At the hybrid DFT (HSE06) level, the neutral iron vacancy (site 1 of 2) in sodium iron bismuth oxide NaFe2BiO6 (R3) (40 atoms/cell) shows a calculated gap between filled and empty levels of 0.000 eV, a net spin moment of the cell of 24 μB and a largest spin moment on one atom of 3.717 μB.
According to hybrid DFT (HSE06), a 2D slab of Ni5SiSe2 has a calculated gap between filled and empty levels of 0.000 eV.
According to hybrid DFT (HSE06), a neutral copper interstitial defect in Ca-Pb compound Ca2Pb (Pnma) (24 atoms/cell) has a calculated gap between filled and empty levels of 0.000 eV.
According to optPBE-vdW, substitutional phosphorus on the selenium site (site 5 of 5) in Hf3ZrSe5Te3 (Cm) (x_P = 10%) has a calculated gap between filled and empty levels of 0.000 eV.
At the r²SCAN+D3(BJ) level, substitutional indium on the zirconium site in zirconium titanium selenide Zr2TiSe6 (P-3m1) (1-in-8 replacement) (remark: doubtful: a missing or small moment may come from starting with too little spin, or none) shows a calculated gap between filled and empty levels of 0.000 eV.
At the optB86b-vdW level, a neutral Se interstitial in AgCuIn2Se2Te2 (C2) (32-atom cell) shows a calculated gap between filled and empty levels of 0.043 eV.
At the DFT (r2SCAN) level, substitutional indium on the mercury site in HgZn3S3Te (Cm) (1-in-4 replacement) shows a calculated gap between filled and empty levels of 0.000 eV.
According to AM05, substitutional gold on the nickel site (site 2 of 3) in barium nickel oxide Ba6Ni5O15 (R32) (1-in-5 replacement) has a calculated gap between filled and empty levels of 0.000 eV.
At the hybrid DFT (HSE06) level, stannite Cu2CdSnTe4 shows a calculated gap between filled and empty levels of 0.688 eV.
At the TPSSh level, a neutral titanium-on-copper antisite defect in Ti-Rh-Cu-Sn compound TiRhCuSn (F-43m) (32 atoms/cell) (remark: doubtful: the moment doesn't fit the electron count, so bands are partly filled on this k-mesh) shows a calculated gap between filled and empty levels of 0.000 eV, a net spin moment of the cell of 2.25 μB and a largest spin moment on one atom of 1.110 μB.
According to hybrid DFT (HSE06), a neutral Cr vacancy in CrHfCN (Cm) (32-atom cell) (remark: doubtful: the moment doesn't fit the electron count, so bands are partly filled on this k-mesh) has a calculated gap between filled and empty levels of 0.000 eV, a net spin moment of the cell of 5.5 μB and a largest spin moment on one atom of 2.743 μB.
According to r²SCAN+D3(BJ), a neutral Sb vacancy (site 5 of 7) in In5Al2Sb7 (P1) (42-atom cell) has a calculated gap between filled and empty levels of 0.000 eV.
At the hybrid DFT (HSE06) level, the neutral gallium vacancy (next to 2 As and 2 Sb) in Ga2Al6As5Sb3 (Cm) (32 atoms/cell) shows a calculated gap between filled and empty levels of 0.000 eV.
At the DFT-LDA level, Cd substituting for Au in SrAuP (P63/mmc) (1 in 8) shows a calculated gap between filled and empty levels of 0.000 eV.
At the DFT-LDA level, substitutional tellurium on the aluminum site (13-fold site) in iron aluminum silicide Fe3Al2Si3 (P-1) (1-in-8 replacement) shows a calculated gap between filled and empty levels of 0.000 eV.
According to hybrid DFT (HSE06), substitutional rhodium on the tin site in cubic SnO2 (Pa-3) (1-in-16 replacement) has a calculated gap between filled and empty levels of 1.802 eV, a net spin moment of the cell of 1 μB and a largest spin moment on one atom of 0.729 μB.
At the DFT-LDA level, Sn substituting for Sb (site 1 of 3) in In3Al2As2Sb3 (R3m) (11.1% Sn) shows a calculated gap between filled and empty levels of 0.000 eV.
According to DFT-LDA, a neutral manganese-on-sulfur antisite defect (next to 3 Mn) in manganese platinum sulfide Mn3PtS8 (R-3m) (24 atoms/cell) (remark: doubtful: the moment doesn't fit the electron count, so bands are partly filled on this k-mesh) has a calculated gap between filled and empty levels of 0.000 eV.
At the DD-RSH-CAM level, the neutral copper vacancy in BaCu2GeS4 (P3121) (24 atoms/cell) shows a calculated gap between filled and empty levels of 0.000 eV.
According to DD-PBE0, O substituting for F (site 2 of 3) in FrY2F7 (Cmmm) (1 in 21) has a calculated gap between filled and empty levels of 7.188 eV, a net spin moment of the cell of 1 μB and a largest spin moment on one atom of 0.908 μB.
According to hybrid DFT (HSE06), the neutral scandium vacancy (10-fold site) in scandium nickel iodide Sc7NiI12 (R-3) (40 atoms/cell) has a calculated gap between filled and empty levels of 0.599 eV, a net spin moment of the cell of 1 μB and a largest spin moment on one atom of 0.700 μB.
At the DFT (r2SCAN) level, Ir4SnP11 (Pmm2) (close pair) shows a calculated gap between filled and empty levels of 0.000 eV.
At the DFT (r2SCAN) level, substitutional arsenic on the indium site in indium nitride InN (F-43m) (1-in-16 replacement) shows a calculated gap between filled and empty levels of 0.000 eV.
At the hybrid DFT (HSE06) level, substitutional zirconium on the lutetium site in trigonal LuH3 (1-in-6 replacement) (remark: doubtful: the cell isn't fully relaxed) shows a calculated gap between filled and empty levels of 0.000 eV.
At the DD-PBE0 level, a neutral chlorine interstitial in lithium barium indium chloride LiBaInCl6 (P312) (27 atoms/cell) shows a calculated gap between filled and empty levels of 3.807 eV, a net spin moment of the cell of 1 μB and a largest spin moment on one atom of 0.598 μB.
At the r²SCAN+D3(BJ) level, substitutional germanium on the phosphorus site (next to 4 Al) in GaAl5N3P3 (P3m1) (1-in-12 replacement) shows a calculated gap between filled and empty levels of 0.000 eV.
At the PBEsol+D3(BJ) level, a neutral aluminum interstitial in indium aluminum antimonide InAl5Sb6 (Pm) (24 atoms/cell) shows a calculated gap between filled and empty levels of 0.000 eV.
At the r²SCAN+D3(BJ) level, substitutional gadolinium on the tungsten site in 2H-WS2 (P63/mmc) (1-in-8 replacement) shows a calculated gap between filled and empty levels of 0.000 eV.
At the DFT-LDA level, a neutral boron-on-phosphorus antisite defect (site 5 of 5) in AlB5P5As (Pm) (24 atoms/cell) shows a calculated gap between filled and empty levels of 0.000 eV.
At the GFN1-xTB (tight binding) level, substitutional yttrium on the titanium site in 1T-TiS2 (1-in-9 replacement) (remark: doubtful: it relaxed to a cell whose proportions differ from the given one's by over 8%) shows a calculated gap between filled and empty levels of 0.000 eV.
At the hybrid DFT (HSE06) level, the tin tantalum oxide SnTaO3 (C2) shows a calculated gap between filled and empty levels of 0.100 eV.
According to DSH, a neutral In vacancy in Ag2In2GeO6 (C2/m) (33-atom cell) (remark: doubtful: the k-mesh, or the interpolation on it, may be too coarse) has a calculated gap between filled and empty levels of 0.498 eV.